{"formula": "hexagonal In2AlBN4", "sg": "P-6m2", "xc": "LDA", "theoretical band gap [eV]": 0.0}
{"formula": "rhombohedral In5N3As2", "sg": "R3m", "xc": "MACE-MPA-0 (machine-learned potential)", "shear modulus (Hill average) [GPa]": 25.63, "Young's modulus (Hill average) [GPa]": 69.00, "elastic constant C11 [GPa]": 111.2, "elastic constant C12 [GPa]": 50.72, "elastic constant C13 [GPa]": 53.18, "elastic constant C33 [GPa]": 141.1}
{"formula": "cubic Co2NiAl", "sg": "Fm-3m", "xc": "PBEsol", "density of states within about 0.2 eV of the Fermi level [states/eV per atom]": 0.986, "mean Fermi velocity [10⁵ m/s]": 2.134, "spin polarisation near the Fermi level [%]": -52.32, "largest spin moment on one atom [μB]": 0.976, "magnetocrystalline anisotropy (positive for an easy axis) [meV/atom]": 0.000, "magnetocrystalline anisotropy per volume (positive for an easy axis) [MJ/m³]": 0.000}
{"formula": "rhombohedral Ag3Mn3VTe8", "sg": "R-3m", "xc": "HLE17", "density of states within about 0.4 eV of the Fermi level [states/eV per atom]": 0.429, "spin polarisation near the Fermi level [%]": 67.93, "largest spin moment on one atom [μB]": 4.129}
{"formula": "cubic UCo4Sn", "sg": "F-43m", "xc": "r²SCAN", "theoretical band gap [eV]": 0.0}
{"formula": "rhombohedral Sc4AgNi2Hg", "sg": "R-3m", "xc": "HSE06", "formation energy [eV/atom]": -0.4}
{"formula": "monoclinic IrPbTe4", "sg": "P2/m", "xc": "rVV10", "volume [Å³/atom]": 30}
{"formula": "tetragonal Ti4O5", "sg": "I4/m", "case": "under biaxial strain of +1% in the (001) plane", "xc": "HSE12s", "theoretical band gap [eV]": 0.0}
{"formula": "magnesium metasilicate post-perovskite", "case": "under uniaxial strain of +2.4% in the [100] direction, other dimensions fixed", "xc": "WC", "theoretical band gap [eV]": 4.7, "experimental value": "unstrained MgSiO3 (enstatite, Pbca): band gap = 8.8 eV (300 K, normal-incidence specular reflectance)"}
{"formula": "NbMoS4", "sg": "R3m", "case": "+1.5% shear strain between [11-20] and [1-100]", "xc": "HISS", "density of states within about 0.2 eV of the Fermi level [states/eV per atom]": 0.354}
{"formula": "rhombohedral Sr3Ga2O6", "sg": "R-3c", "xc": "r²SCAN", "volume [Å³/atom]": 16}
{"formula": "V2Cr2Al5", "sg": "Immm", "case": "+2% biaxial strain in the (001) plane, other dimensions held", "xc": "optPBE-vdW", "magnetic moment [μB/atom]": 0.2}
{"formula": "Cd7S3Te4", "sg": "R3m", "xc": "PBEsol+D3", "formation energy [eV/atom]": -0.4}
{"formula": "tetragonal GaAl4N2As3", "sg": "I-4m2", "case": "at 3 gigapascals", "xc": "r2SCAN-L", "volume [Å³/atom]": 16}
{"formula": "trigonal FeCu3C6N6", "sg": "P-31m", "case": "under biaxial strain of -0.5% in the (11-20) plane", "xc": "PET-OMat-S (machine-learned potential)", "energy relative to the unstrained cell [meV/atom]": 0.142, "mean in-plane stress, positive in tension [GPa]": -0.250}
{"formula": "tetragonal Pt4CuZn3", "sg": "I4/mmm", "xc": "PET-OMat-S (machine-learned potential)", "formation energy [eV/atom]": -0.5}
{"formula": "monoclinic Hf2Ir3Ni4", "sg": "C2/m", "xc": "PET-OMat-S (machine-learned potential)", "remark": "without LO-TO splitting", "highest zone-center phonon [cm-1]": 307}
{"formula": "SiGeO4", "sg": "Cmmm", "xc": "SevenNet-0 (machine-learned potential)", "bulk modulus [GPa]": 247}
{"formula": "Rh3Ni3Cu2Al8", "sg": "P4/mmm", "xc": "PBEsol", "lowest optical phonon at the zone centre (negative if imaginary) [cm⁻¹]": 94.80}
{"formula": "Cs4Au2PSb", "sg": "Amm2", "xc": "PET-OMat-S+D3(BJ) (machine-learned potential)", "shear modulus (Hill average) [GPa]": 5.70, "Young's modulus (Hill average) [GPa]": 15.18, "Poisson's ratio (Hill average)": 0.331, "longitudinal speed of sound in a polycrystal [km/s]": 1.947, "transverse speed of sound in a polycrystal [km/s]": 0.979, "elastic Debye temperature [K]": 97.56}
{"formula": "monoclinic RbSc5Te4Se4", "sg": "Cm", "xc": "revPBE0", "theoretical band gap [eV]": 2.0}
{"formula": "monoclinic AuZnInSe3", "sg": "Cm", "case": "P1 configuration, 57% heteroatomic pairs", "xc": "r²SCAN", "remark": "doubtful: it includes the strain energy of another functional's geometry", "energy relative to the Cm order [meV/atom]": -18.67}
{"formula": "trigonal Ti3SSe3Te2", "sg": "P3m1", "xc": "r2SCAN+D3(BJ)", "density of states within about 0.2 eV of the Fermi level [states/eV per atom]": 0.338}
{"formula": "monoclinic YScC3N6", "sg": "Cm", "xc": "TASK", "median energy of the optical transitions [eV]": 7.617}